DFT results

r2SCAN+rVV10 gives the reaction O-H* + SiH4 → O-SiH3* + H2 on amorphous SiO₂ with 4.1 OH/nm² (1.45 nm² periodic slab model) (remark: one patch of a glass that a learned potential made; the slab has a lower form) a Bader charge of the reacting Si atom at the transition state of 2.89 e.